1. quaternary Heusler TiFeCoAl: PET-OMAD-S (machine-learned potential) volume 11.8 Å³ per atom